Compound, Symmetry, Method, Computed band gap [eV]
Ga3GeCN3, Pm, DFT-HSE06, 3.23
CuSiBiS, R3m, DFT-HSE06, 0.76